According to DFT (r2SCAN), an O atom (bonded to 1 In, 2 Ga and 1 Zn; 2.88 Å from the defect) at interstitial H (charge -1; as H on metal; nearest metals Zn at 1.6 Å, In at 2.1 Å, Ga at 2.3 Å, Ga at 2.9 Å and Ga at 3.0 Å) in amorphous InGaZnO4 (cooled at 270 K/ps) (remark: not checked against measurements; a learned potential made the glass; usually not the lowest form at this charge; without the cell's charged background, about 0.2 eV higher per unit of positive charge; with the core hole its sign may differ) has an initial-state O 1s binding-energy shift (relative to its element's mean in the defect-free film) of 0.53 eV and an initial-state O 1s binding-energy shift (relative to the same atom without the defect) of -0.14 eV.